First-principles data

crystal  system  functional  remark  result
transition state in the aqueous cleavage of the Si-O bond of Si(CH2Cl)(CH3)2-OSiH3 (a cluster model of a silylated oxide or low-k film) by acid hydrolysis with H3O⁺  3 further explicit waters, etchant at 1 mol/L, direct path with no adduct; at this point: Si-O forms, Si-O breaks and H transfer  B3LYP-D4/C-PCM  -  d(Si–O) for the bond to the leaving group 1.798 Å; imaginary frequency magnitude 100 1/cm; Si-O distance (forming bond) 2.731 Å; bond angle between the attacking and departing groups 175 deg
third transition state in the aqueous cleavage of the Si-O bond of SiF3-OTi(OH)3 (a cluster model of a silicate of Ti) by water  3 further explicit waters, in pure water, associative path; at this point: Si-O breaks  B3LYP-D4/C-PCM  the vibrations don't confirm a saddle  d(Si–O) for the bond to the leaving group 2.635 Å; imaginary frequency magnitude 26 1/cm
reactant-side complex (gas-phase ligand exchange, Si(CH$_{3}$)(OCH$_{3}$)$_{3}$ + Al(CH$_{3}$)$_{3}$ → Si(CH$_{3}$)$_{2}$(OCH$_{3}$)$_{2}$ + Al(CH$_{3}$O)(CH$_{3}$)$_{2}$)  singlet  ωB97X-D3(BJ)  -  silicon–oxygen distance for the bond that the reaction cleaves 1.68 Å; Mayer bond index of the Si-O bond that the reaction cleaves 0.93; aluminum–carbon distance for the bond that the reaction cleaves 1.97 Å; Mayer bond index of the Al-C bond that the reaction cleaves 1.03; Si-C bond distance (bond that forms during the reaction) 3.50 Å; Mayer bond order of the Si–C bond formed in the reaction 0.03
first transition state in the aqueous cleavage of the Si-O bond of Si(OH)3-OSO2OH (a cluster model of SiO2 in sulfuric acid) by HO2⁻ (keeping its O-O bond)  3 further explicit waters, etchant at 1 mol/L, associative path; at this point: Si-O forms  B3LYP-D4/C-PCM  -  d(Si–O) for the bond to the leaving group 1.733 Å; imaginary frequency magnitude 62 1/cm; Si-O distance (forming bond) 2.210 Å; bond angle between the attacking and departing groups 178 deg